DFT results

Within transition-state theory on r2SCAN+rVV10, the reaction Cl* + H* → HCl(g) (recombinative desorption) at neighbouring atoms of two dimers in one row (Si-Cl and Si-H) on Si<sub>0.5</sub>Ge<sub>0.5</sub>(001) 2×1 surface with spectator H adatoms away from the reaction site (2.46 nm² cell) (remark: this method missed its lab check on barriers; one random arrangement of the alloy; the products lie above the transition state) is found to have a log10 of the rate constant in s⁻¹ at 400 °C of -8.3, a log10 of the rate constant in s⁻¹ at 600 °C of -3.1, a log10 of the rate constant in s⁻¹ at 800 °C of 0.1 and a log10 of the rate constant in s⁻¹ at 1000 °C of 2.3. The etch step (*Ge)SiF3 + *Ge-F → *Ge + *Ge + SiF4(g) (SiF4 leaving, with a neighbour's F; once the site has reacted with 2 F2; Ge in place of two of the site's Si neighbours) on dimer-reconstructed Si(100)-(2×1) surface with each dimer atom capped by one F (1.18 nm² cell) was studied in transition-state theory on HSE06-D3(BJ)//r2SCAN+rVV10 (remark: r2SCAN+rVV10 missed its lab check on barriers), where its log10 of the rate constant for crossing the barrier (in s⁻¹) at 25 °C equals 2.5, its log10 of the rate constant for crossing the barrier (in s⁻¹) at 250 °C equals 6.9 and its log10 of the rate constant for crossing the barrier (in s⁻¹) at 600 °C equals 9.3. Within transition-state theory on r2SCAN+rVV10, the reaction O-AlMeCl* + H2O + H2O → O-AlCl(OH)* + CH4 + H2O (co-reactant's ligand exchange; following O-H* + AlMe2Cl → O-AlMeCl* + CH4; the grafted Al is bonded to one O and one OH of the surface) on low-cristobalite SiO<sub>2</sub>(101) with 4.9 single silanol groups per square nanometre (1.63 nm² cell) (remark: this method missed its lab check on barriers) is found to have a lg(k/s⁻¹), adsorbed state → TS, at 100 °C of 0.0, a lg(k/s⁻¹), adsorbed state → TS, at 200 °C of 2.5, a lg(k/s⁻¹), adsorbed state → TS, at 300 °C of 4.1 and a lg(k/s⁻¹), adsorbed state → TS, at 400 °C of 5.3. The reaction Hf-N-H* + WF6 → Hf-N-WF5* + HF (next cycle's ligand exchange; following N-H* + HfCl4 → N-HfCl3* + HCl and then N-HfCl3* + NH3 → N-HfCl2(NH2)* + HCl and then N-HfCl2(NH2)* + NH3 → N-HfCl(NH2)2* + HCl and then N-HfCl(NH2)2* + NH3 → N-Hf(NH2)3* + HCl; the grafted Hf is bonded to one N and two NH2 of the surface) on β-Si<sub>3</sub>N<sub>4</sub>(0001) bearing 6.0 NH<sub>2</sub> groups and 6.0 NH groups per nm² (1.50 nm² cell) was studied in transition-state theory on RPBE//r2SCAN+rVV10 (remark: r2SCAN+rVV10 missed its lab check on barriers; other bonds change too), where its log10 of the rate coefficient in s⁻¹ for the barrier crossing out of an intermediate at 100 °C equals 5.3, its log10 of the rate coefficient in s⁻¹ for the barrier crossing out of an intermediate at 200 °C equals 7.0, its log10 of the rate coefficient in s⁻¹ for the barrier crossing out of an intermediate at 300 °C equals 8.2 and its log10 of the rate coefficient in s⁻¹ for the barrier crossing out of an intermediate at 400 °C equals 9.0. Within transition-state theory on r2SCAN+rVV10, the reaction Br* + H* → HBr(g) (recombinative desorption) at an atom of a step's edge and a top atom bonded to it (C-Br and Si-H) on stepped 4H-SiC(0001) surface with bilayer steps, H-terminated except at the reaction site (2.62 nm² cell) (remark: this method missed its lab check on barriers; a spin crossing wasn't calculated; a structure isn't fully relaxed; its electronic state is in doubt) is found to have a log10 of the rate constant in s⁻¹ at 1100 °C of 6.2, a log10 of the rate constant in s⁻¹ at 1350 °C of 7.5 and a log10 of the rate constant in s⁻¹ at 1600 °C of 8.4. Within transition-state theory on RPBE//r2SCAN+rVV10, the reaction GeH2* → GeH* + H* (decomposition of an adsorbed fragment; the group's H moves to a surface Ge atom that is two bonds from its site) bridging the two atoms of one dimer (Ge and Ge) on otherwise clean Ge(001)-2×1 (2.56 nm² cell) (remark: r2SCAN+rVV10 missed its lab check on barriers) is found to have a log10 of the rate constant in s⁻¹ at 300 °C of 6.1, a log10 of the rate constant in s⁻¹ at 400 °C of 7.2 and a log10 of the rate constant in s⁻¹ at 500 °C of 7.9. Within transition-state theory on rev-vdW-DF2//r2SCAN+rVV10, the reaction AsH3(g) → AsH2* + H* (dissociative adsorption; AsH2 goes to the Ga atom and H to the Si atom) at the two atoms of one dimer (bare Si and bare Ga) on bare silicon (001) wafer surface, 2×1 reconstructed (2.36 nm² cell) (remark: r2SCAN+rVV10 missed its lab check on barriers; a lower path may exist; the adsorbed state is at another site) is found to have a lg(k/s⁻¹), adsorbed state → TS, at 400 °C of 7.6, a lg(k/s⁻¹), adsorbed state → TS, at 600 °C of 8.8, a lg(k/s⁻¹), adsorbed state → TS, at 800 °C of 9.6 and a lg(k/s⁻¹), adsorbed state → TS, at 1000 °C of 10.2.